Calculated properties

bare Mo(110) surface, reaction Mo(NMe2)4 → Mo(NMe2)3* + NMe2* (Mo(NMe2)4 = tetrakis(dimethylamido)molybdenum) at a full inhibitor layer of acetylacetone (enol) (bound by Hacac → C5H7O2* + ½ H2; 3.3 per nm²), less one molecule per cell,, A = 1.54 nm² per cell by rev-vdW-DF2//r²SCAN+rVV10 (remark: not checked against measurements; a product has no bond to the surface, and might desorb) → reaction energy (from the separated reactants to the adsorbed products) 0.16 eV